Calculations on Nb2VB6 (R-3m) with LDA yield a calculated energy gap of 0.00 eV.
Calculations on PbCaLi₂O₄ (I4̄2m, No. 121) with r²SCAN yield a calculated energy gap of 2.14 eV.